We ran r2SCAN on Ru1 Ti3 (Immm, #71) and found that its lattice constant a is 3.099 Å, its lattice constant b is 4.483 Å, its lattice constant c is 9.024 Å, its density is 6.480 g/cm³, its mean distance to the nearest neighbour is 2.613 Å and its shortest distance between two atoms is 2.575 Å.
When Zn(Co) (next to 4 Co and 4 Ir) in Co2 Ga1 Ir1 (F-43m, #216) (substituted fraction x = 1/16) is calculated with r2SCAN, the density of states within about 0.4 eV of the Fermi level is 0.538 states/eV per atom, the spin polarisation near the Fermi level is -45.67 %, the net spin moment of the cell is 26.78 μB and the largest spin moment on one atom is 2.018 μB.
When a (0 1 0) slab of ordered Mg0.2Zn0.8Se0.8Te0.2 (Cm, #8) (8.2 Å thick film) is calculated with HSE06, the electron affinity is 3.3 eV.
When a (0 1 0) slab of Al2 C3 Th2 (Pnnm, #58) (17.3 Å thick film) is calculated with r2SCAN, the density of states within about 0.2 eV of the Fermi level is 0.186 states/eV per atom.
We ran HSE06 on ordered Sn0.25Ge0.25Si3.5C (Pm, #6) (remark: doubtful: it includes the strain energy of another functional's geometry) and found that its energy of mixing from GeSi7C2 and SnSi7C2 in the R3m structure is -2.452 meV/atom.
When Cu2 Si1 Te3 (Imm2, #44) is calculated with PBEsol, the volume is 25 Å³ per atom.
When Ag1 As1 Ba4 (P2/m, #10) is calculated with PET-MAD-S 1.6 (machine-learned potential), the volume is 51 Å³ per atom.
When a (1 0 0) slab of Al1 Ga3 La1 (I4mm, #107) (9.0 Å thick film) is calculated with r2SCAN, the mean distance to the nearest neighbour is 2.720 Å, the distance between the film's outermost nuclei is 7.033 Å and the shortest distance between two atoms is 2.500 Å.